formula	space group	case	functional	remark	result
NbWB$_{4}$	R3m	superlattice period 1 + 1	LDA	doubtful: it includes the strain energy of another functional's geometry	ΔH$_{f}$ -0.54 eV per atom
SnZnS$_{2}$	-	ultrathin sheet, 2L, parallel orientation, S eclipsing S	r²SCAN+rVV10	-	lattice constant a 3.789 angstrom; mean distance to the closest neighbouring atom 2.429 angstrom; thickness between the outermost atoms 12.37 angstrom; center-to-center interlayer distance 7.789 angstrom
3R-NbSe$_{2}$	-	-	rVV10	-	average DOS within approximately ±0.4 eV of the Fermi level 0.757 states/eV per atom; arithmetic mean of the Voigt and Reuss shear moduli 23.20 GPa; VRH Young's modulus 59.59 GPa; C11 134.3 GPa; C12 45.88 GPa; C13 13.93 GPa
FeN$_{2}$	Pnnm	-	HSE06	-	calculated bandgap 0.00 eV